crystal	space group	system	method	calculated band gap [eV]	experiment
Rb2LiInF6	Fm-3m	-	DD-r2SCANH with spin-orbit coupling	11.31	-
Ca2NiO4	Cmce	-	r²SCAN	0.12	-
Zr₃In	Cmcm, orthorhombic	-	r²SCAN	0.00	-
LiRaBiTe₃	Cmcm, orthorhombic	-	HSE	1.56	-
VReO₆	P1, triclinic	spin-unpolarized	r2SCAN+U	2.20	-
cubic potassium tantalate	-	-	HSE	3.59	band gap = 3.6 eV (perovskite)
HgGaS₂Cl	Pmn2₁, orthorhombic	-	HSE	2.26	-
SrO2	I4/mmm	-	r²SCAN	3.48	-